Computed values

O vacancy close to the interface between SiO₂ and 4H-SiC(11̄00), within a-SiO₂, 3.2 Å beyond interface 2, first shell of 2 Si | TASK (remark: one site in one model; one charge is only metastable; not converged with the cell's size; the same calculation in HSE06 missed its lab check) | E(+2/0) − E_V in terms of the 4H-SiC valence band edge: -0.43 eV